CoPTe (P213) | HSE06 | enthalpy of formation -0.29 eV atom⁻¹
Cd3Be2Se4Te (Imm2) | HSE06 | enthalpy of formation -0.70 eV atom⁻¹
In3Al2BP6 (P3m1) | HSE06 (remark: doubtful: it includes the strain energy of another functional's geometry) | enthalpy of formation -0.25 eV atom⁻¹
Ga2Pd3SnSr3 (Imm2) | optB88-vdW (remark: doubtful: it includes the strain energy of another functional's geometry) | enthalpy of formation -0.63 eV atom⁻¹
Ta2IrAl3 (P63/mmc) | HSE06 (remark: doubtful: it includes the strain energy of another functional's geometry) | enthalpy of formation -0.69 eV atom⁻¹
SnTe3 (Cmcm) | SevenNet-0 (machine-learned potential) (remark: doubtful: it includes the strain energy of another functional's geometry) | enthalpy of formation -0.14 eV atom⁻¹
TaTe4W (Cmm2) | rev-vdW-DF2 | enthalpy of formation -0.17 eV atom⁻¹
Al2MgP2 (P63/mmc) | PBEsol+D3 | enthalpy of formation -0.48 eV atom⁻¹
Ti2Pt2In (P4/mbm) | OFR2 | enthalpy of formation -0.82 eV atom⁻¹
AgCuO4Sb2 (P1) | MACE-MPA-0 (machine-learned potential) | enthalpy of formation -0.98 eV atom⁻¹
C4H4I2HgN2 (C2/c) | MS-PBEl (remark: doubtful: it includes the strain energy of another functional's geometry) | enthalpy of formation 0.02 eV atom⁻¹
CuMoO4 (Cmcm) | PBEsol | enthalpy of formation -1.45 eV atom⁻¹ [experiment: CuMoO4 (P-1): formation enthalpy = -225 kcal/mol (298 K)]
O2Si (I41/amd), I41/amd before relaxation | optB86b-vdW (remark: doubtful: it includes the strain energy of another functional's geometry) | enthalpy of formation -2.87 eV atom⁻¹ [experiment: O2Si (quartz, P3121): formation enthalpy = -209.9 kcal/mol (298 K)]
anatase-type ZrO2 (I41/amd) | r2SCAN | enthalpy of formation -3.76 eV atom⁻¹ [experiment: ZrO2 (α, monoclinic, P21/c): formation enthalpy = -263.04 kcal/mol (single crystal, 298.15 K)]
CaHgAs (P63/mmc) | LDA (remark: doubtful: it includes the strain energy of another functional's geometry) | enthalpy of formation -0.60 eV atom⁻¹
Al4Co2Ir (R-3m) | RPA@r2SCAN | enthalpy of formation -0.53 eV atom⁻¹